Pt(111) with a quarter monolayer of O adsorbed at fcc hollows in a (2×2) pattern, adsorbed product of the step Ru(dmbd)(CO)3 → C9H9O3Ru* + H* (Ru(dmbd)(CO)3 dissociates at a C-H bond of one of the diene's methyls; dmbd = 2,3-dimethylbutadiene), surface coverage 0.94 nm⁻² by r2SCAN on r2SCAN+rVV10 geometries (remark: the program warned about the relaxation's electronic state; the product may have lower forms) → work function with the adsorbate 4.83 eV
bare Ti(0001), reacted acetylacetone (enol) (split into C5H7O (on Ti), O (on Ti) and H (on Ti)), coverage 0.84 per nm² by r2SCAN on r2SCAN+rVV10 geometries (remark: other products may be lower) → work function with the adsorbate 3.71 eV
Cu(111) (clean surface), intact adsorbed SiF3, surface coverage 1.14 nm⁻² by r2SCAN on r2SCAN+rVV10 geometries → work function with the adsorbate 5.57 eV